DFT results

Formula  Symmetry  Case  Functional  Remark  Result
ordered Hf0.5Zr0.5O2  No. 7  W at the Hf position paired with the H interstitial, spin magnetic moments of 1 and 0 μB in charge states -2 and -3, respectively, metastable in charge state -3  r²SCAN  such values missed their lab check  Franck–Condon energy EFC in final charge state -2, from the ground-state geometry of initial charge state -3 0.67 eV; HR factor, q = -2, starting at the q = -3 geometry 18; ħω_eff, charge state q = -2, along the -2/-3 configuration coordinate 27 meV; Franck–Condon energy EFC in final charge state -3, from the ground-state geometry of initial charge state -2 0.58 eV; HR factor, q = -3, starting at the q = -2 geometry 15; ħω_eff, charge state q = -3, along the -2/-3 configuration coordinate 25 meV
alpha-calcium fluoride  -  missing F atom, total spin moment of 0 μB in the +1 charge state and 1 μB in the 0 charge state  HSE06  such values missed their lab check  Franck–Condon energy EFC in final charge state +1, from the ground-state geometry of initial charge state 0 1.97 eV; HR factor, q = +1, starting at the q = 0 geometry 57; ħω_eff, charge state q = +1, along the +1/0 configuration coordinate 30 meV; ħω_eff, charge state q = 0, along the +1/0 configuration coordinate 32 meV; FWHM at 0 K of the luminescence from hole capture by a centre of charge 0 0.64 eV
cassiterite (stannic oxide)  -  Au at the Sn position, total spin moment of 1 μB in the 0 charge state and 2 μB in the -1 charge state  HISS  the spin is unsure; such values missed their lab check  Franck–Condon energy EFC in final charge state 0, from the ground-state geometry of initial charge state -1 1.15 eV; HR factor, q = 0, starting at the q = -1 geometry 21; ħω_eff, charge state q = 0, along the 0/-1 configuration coordinate 51 meV; Franck–Condon energy EFC in final charge state -1, from the ground-state geometry of initial charge state 0 1.28 eV; HR factor, q = -1, starting at the q = 0 geometry 24; ħω_eff, charge state q = -1, along the 0/-1 configuration coordinate 48 meV
rock-salt magnesia  -  Pd at the Mg position, total spin moment of 1 μB in the -1 charge state and 0 μB in the -2 charge state  HISS  such values missed their lab check  Franck–Condon energy EFC in final charge state -1, from the ground-state geometry of initial charge state -2 1.50 eV; HR factor, q = -1, starting at the q = -2 geometry 33; ħω_eff, charge state q = -1, along the -1/-2 configuration coordinate 38 meV; Franck–Condon energy EFC in final charge state -2, from the ground-state geometry of initial charge state -1 1.44 eV; HR factor, q = -2, starting at the q = -1 geometry 33; ħω_eff, charge state q = -2, along the -1/-2 configuration coordinate 36 meV
diamond-cubic Ge  Fd-3m  C on Ge's site next to P on Ge's site, net spin 1 μB at charge 0 and 0 μB at charge -1  HSE06  the pair isn't bound at some charges; such values missed their lab check  Franck–Condon energy EFC in final charge state 0, from the ground-state geometry of initial charge state -1 0.13 eV; HR factor, q = 0, starting at the q = -1 geometry 6.1; ħω_eff, charge state q = 0, along the 0/-1 configuration coordinate 22 meV; Franck–Condon energy EFC in final charge state -1, from the ground-state geometry of initial charge state 0 0.13 eV; HR factor, q = -1, starting at the q = 0 geometry 5.8; ħω_eff, charge state q = -1, along the 0/-1 configuration coordinate 23 meV
4H-SiC  P63mc  B on Si's site next to Mg on Si's site, on the quasi-cubic site of Si and the quasi-cubic site of Si, net spin 2 μB at charge -1 and 1 μB at charge -2  HISS  the spin is unsure; such values missed their lab check  Franck–Condon energy EFC in final charge state -1, from the ground-state geometry of initial charge state -2 0.42 eV; HR factor, q = -1, starting at the q = -2 geometry 6.0; ħω_eff, charge state q = -1, along the -1/-2 configuration coordinate 63 meV; Franck–Condon energy EFC in final charge state -2, from the ground-state geometry of initial charge state -1 0.48 eV; HR factor, q = -2, starting at the q = -1 geometry 6.4; ħω_eff, charge state q = -2, along the -1/-2 configuration coordinate 69 meV
zircon-type hafnium orthosilicate  -  Sb at the Hf position, total spin moment of 1 μB in the -2 charge state and 0 μB in the -3 charge state  r²SCAN  one charge is never the lowest (negative U); a lower electronic state was found; such values missed their lab check  Franck–Condon energy EFC in final charge state -2, from the ground-state geometry of initial charge state -3 2.48 eV; Franck–Condon energy EFC in final charge state -3, from the ground-state geometry of initial charge state -2 1.31 eV
sinoite (disilicon dinitride oxide)  -  Sc at the Si position, total spin moment of 1 μB in the 0 charge state and 0 μB in the -1 charge state  DD-r2SCAN  such values missed their lab check  Franck–Condon energy EFC in final charge state 0, from the ground-state geometry of initial charge state -1 1.07 eV; HR factor, q = 0, starting at the q = -1 geometry 23; ħω_eff, charge state q = 0, along the 0/-1 configuration coordinate 40 meV; Franck–Condon energy EFC in final charge state -1, from the ground-state geometry of initial charge state 0 1.29 eV; HR factor, q = -1, starting at the q = 0 geometry 23; ħω_eff, charge state q = -1, along the 0/-1 configuration coordinate 49 meV
zinc-blende ZnSe  -  Sn at the Zn position, total spin moment of 1 μB in the +1 charge state and 0 μB in the 0 charge state  HSE06  such values missed their lab check  Franck–Condon energy EFC in final charge state +1, from the ground-state geometry of initial charge state 0 0.40 eV; HR factor, q = +1, starting at the q = 0 geometry 21; ħω_eff, charge state q = +1, along the +1/0 configuration coordinate 18 meV; Franck–Condon energy EFC in final charge state 0, from the ground-state geometry of initial charge state +1 0.43 eV; HR factor, q = 0, starting at the q = +1 geometry 22; ħω_eff, charge state q = 0, along the +1/0 configuration coordinate 18 meV
α-aluminium oxide  -  W interstitial, spin magnetic moments of 0 and 1 μB in charge states +6 and +5, respectively, metastable in charge state +5  DD-r2SCAN  the same atoms are lower as another defect; one charge is never the lowest (negative U); an unsure charge correction; such values missed their lab check  Franck–Condon energy EFC in final charge state +6, from the ground-state geometry of initial charge state +5 1.24 eV; HR factor, q = +6, starting at the q = +5 geometry 15; ħω_eff, charge state q = +6, along the +6/+5 configuration coordinate 76 meV; Franck–Condon energy EFC in final charge state +5, from the ground-state geometry of initial charge state +6 1.26 eV; HR factor, q = +5, starting at the q = +6 geometry 15; ħω_eff, charge state q = +5, along the +6/+5 configuration coordinate 76 meV
carbon  No. 227  substitutional Mg dopant, total spin moment of 3 μB in the +1 charge state and 2 μB in the 0 charge state  r²SCAN  such values missed their lab check  Franck–Condon energy EFC in final charge state +1, from the ground-state geometry of initial charge state 0 0.12 eV; HR factor, q = +1, starting at the q = 0 geometry 1.3; ħω_eff, charge state q = +1, along the +1/0 configuration coordinate 93 meV; Franck–Condon energy EFC in final charge state 0, from the ground-state geometry of initial charge state +1 0.04 eV; HR factor, q = 0, starting at the q = +1 geometry 0.42; ħω_eff, charge state q = 0, along the +1/0 configuration coordinate 89 meV
zinc-blende GeSi  F-43m  Au on Si's site  HSE06  unreliable, as a larger cell changes the relaxation energy greatly  Franck–Condon shift for hole capture at charge -1 0.12 eV
wurtzite gallium(III) nitride  No. 186  Ca at the Ga position paired with P at the N position, spin magnetic moments of 0 and 1 μB in charge states +3 and +2, respectively, metastable in charge state +2  HSE06  it has rearranged away from the named sites; one charge is never the lowest (negative U); the same atoms are lower as another defect; a lower electronic state was found; such values missed their lab check  Franck–Condon energy EFC in final charge state +3, from the ground-state geometry of initial charge state +2 1.66 eV; Franck–Condon energy EFC in final charge state +2, from the ground-state geometry of initial charge state +3 2.05 eV
diamond cubic silicon  No. 227  substitutional B dopant paired with the Mn interstitial, total spin moment of 5 μB in the +1 charge state and 4 μB in the 0 charge state  HISS  such values missed their lab check  Franck–Condon energy EFC in final charge state +1, from the ground-state geometry of initial charge state 0 0.10 eV; HR factor, q = +1, starting at the q = 0 geometry 3.3; ħω_eff, charge state q = +1, along the +1/0 configuration coordinate 30 meV; Franck–Condon energy EFC in final charge state 0, from the ground-state geometry of initial charge state +1 0.09 eV; HR factor, q = 0, starting at the q = +1 geometry 3.0; ħω_eff, charge state q = 0, along the +1/0 configuration coordinate 30 meV
wurtzite ZnO  P63mc  In on Zn's site next to a vacancy of O, net spin 0 μB at charge +3 and 1 μB at charge +2, in a metastable form at charge +3  HISS  one charge is never the lowest (negative U); the pair isn't bound at some charges; such values missed their lab check  Franck–Condon energy EFC in final charge state +3, from the ground-state geometry of initial charge state +2 1.18 eV; Franck–Condon energy EFC in final charge state +2, from the ground-state geometry of initial charge state +3 1.56 eV
wurtzite aluminum nitride  -  Ca at the Al position paired with the H interstitial, spin magnetic moments of 0 and 1 μB in charge states 0 and -1, respectively, metastable in charge state -1  HSE06  one charge is never the lowest (negative U); such values missed their lab check  Franck–Condon energy EFC in final charge state 0, from the ground-state geometry of initial charge state -1 3.55 eV
monoclinic ZrO2  P21/c  Tc on Zr's site, net spin 2 μB at charge -1 and 1 μB at charge -2  DD-r2SCAN  the spin is unsure; such values missed their lab check  Franck–Condon energy EFC in final charge state -1, from the ground-state geometry of initial charge state -2 0.87 eV; HR factor, q = -1, starting at the q = -2 geometry 16; ħω_eff, charge state q = -1, along the -1/-2 configuration coordinate 48 meV; Franck–Condon energy EFC in final charge state -2, from the ground-state geometry of initial charge state -1 0.78 eV; HR factor, q = -2, starting at the q = -1 geometry 15; ħω_eff, charge state q = -2, along the -1/-2 configuration coordinate 45 meV
zinc-blende gallium antimonide  -  O at the Sb position, total spin moment of 0 μB in the +1 charge state and 1 μB in the 0 charge state  HSE06  one charge is never the lowest (negative U); such values missed their lab check  Franck–Condon energy EFC in final charge state +1, from the ground-state geometry of initial charge state 0 0.39 eV; Franck–Condon energy EFC in final charge state 0, from the ground-state geometry of initial charge state +1 0.17 eV
monoclinic hafnium dioxide  No. 14  Si at the Hf position paired with a missing O atom, 3-coordinate O site, mean O–Hf bond length 2.08 Å, spin-only moments 0 μB (charge -2) and 1 μB (charge -3), charge -3 in a higher-lying local minimum  HSE06  it has rearranged away from the named sites; one charge is never the lowest (negative U); from an extrapolated curve; such values missed their lab check  Franck–Condon energy EFC in final charge state -3, from the ground-state geometry of initial charge state -2 0.90 eV; HR factor, q = -3, starting at the q = -2 geometry 35
β-Ga2O3  C2/m  vacancy of Ga next to interstitial H, on the Ga site with 4 O neighbours at a mean 1.84 Å, net spin 1 μB at charge -1 and 0 μB at charge -2, in a metastable form at charge -2  HISS  such values missed their lab check  Franck–Condon energy EFC in final charge state -1, from the ground-state geometry of initial charge state -2 1.40 eV; HR factor, q = -1, starting at the q = -2 geometry 33; ħω_eff, charge state q = -1, along the -1/-2 configuration coordinate 37 meV; Franck–Condon energy EFC in final charge state -2, from the ground-state geometry of initial charge state -1 1.43 eV; HR factor, q = -2, starting at the q = -1 geometry 31; ħω_eff, charge state q = -2, along the -1/-2 configuration coordinate 41 meV
hexagonal La2O3  P-3m1  Sr on La's site, net spin 1 μB at charge 0 and 0 μB at charge -1  HSE06  the same atoms are lower as another defect; from an extrapolated curve; such values missed their lab check  Franck–Condon energy EFC in final charge state 0, from the ground-state geometry of initial charge state -1 0.97 eV; HR factor, q = 0, starting at the q = -1 geometry 37
cubic Y2O3  Ia-3  N on O's site, net spin 1 μB at charge +2 and 0 μB at charge +1  DD-r2SCAN  one charge is never the lowest (negative U); the spin is unsure; such values missed their lab check  Franck–Condon energy EFC in final charge state +2, from the ground-state geometry of initial charge state +1 1.39 eV; HR factor, q = +2, starting at the q = +1 geometry 27; ħω_eff, charge state q = +2, along the +2/+1 configuration coordinate 47 meV; Franck–Condon energy EFC in final charge state +1, from the ground-state geometry of initial charge state +2 1.33 eV; HR factor, q = +1, starting at the q = +2 geometry 29; ħω_eff, charge state q = +1, along the +2/+1 configuration coordinate 41 meV
rutile titania  No. 136  Cr at the Ti position, total spin moment of 0 μB in the +2 charge state and 1 μB in the +1 charge state  HSE06  a lower electronic state was found; depends on the cell's size; such values missed their lab check  Franck–Condon energy EFC in final charge state +2, from the ground-state geometry of initial charge state +1 1.22 eV; HR factor, q = +2, starting at the q = +1 geometry 31; ħω_eff, charge state q = +2, along the +2/+1 configuration coordinate 34 meV; Franck–Condon energy EFC in final charge state +1, from the ground-state geometry of initial charge state +2 1.11 eV; HR factor, q = +1, starting at the q = +2 geometry 42; ħω_eff, charge state q = +1, along the +2/+1 configuration coordinate 22 meV
alpha-quartz SiO2  P3221  P on Si's site next to a vacancy of Si, net spin 1 μB at charge -2 and 0 μB at charge -3, in a metastable form at charge -2  r²SCAN  one charge is never the lowest (negative U); an unsure charge correction; less sure for a partly filled level; such values missed their lab check  Franck–Condon energy EFC in final charge state -2, from the ground-state geometry of initial charge state -3 0.81 eV; HR factor, q = -2, starting at the q = -3 geometry 23; ħω_eff, charge state q = -2, along the -2/-3 configuration coordinate 23 meV; Franck–Condon energy EFC in final charge state -3, from the ground-state geometry of initial charge state -2 0.94 eV; HR factor, q = -3, starting at the q = -2 geometry 25; ħω_eff, charge state q = -3, along the -2/-3 configuration coordinate 27 meV